{"compound": "rhombohedral TaNbCN", "space_group": "R-3m", "method": "AM05", "average DOS within approximately ±0.2 eV of the Fermi level [states/eV per atom]": 0.274}
{"compound": "tetragonal Ni3Au2Zn3", "space_group": "P-4m2", "system": "uniaxial strain ∥ [001]: +1.5%, transverse dimensions constant", "method": "r2SCAN", "average DOS within approximately ±0.2 eV of the Fermi level [states/eV per atom]": 0.394, "E_strained − E_unstrained [meV per atom]": 1.790, "uniaxial stress (tension positive) [GPa]": 2.975}
{"compound": "Pb2HfNbO6", "space_group": "P4/mmm", "method": "HSE12s+SOC", "remark": "doubtful", "average DOS within approximately ±0.2 eV of the Fermi level [states/eV per atom]": 0.404}
{"compound": "tetragonal SrPtGe3", "space_group": "I4mm", "system": "(001)-plane biaxial strain: -4.5%, cell clamped out of plane", "method": "rev-vdW-DF2", "average DOS within approximately ±0.2 eV of the Fermi level [states/eV per atom]": 0.295, "E_strained − E_unstrained [meV per atom]": 50.30, "direction-averaged in-plane stress σip (positive for tension) [GPa]": -9.276}